C5H5NBrCl [P21/m] by r²SCAN+rVV10 → ΔE_f -0.1 eV per atom
Mo2BaO4 [P-1] by r²SCAN+U → ΔE_f -2.3 eV per atom
TlPdZrLi [F-43m] by r²SCAN+rVV10 → ΔE_f -0.5 eV per atom
K10O9 [C2/m] by DFT-PBE → ΔE_f -1.0 eV per atom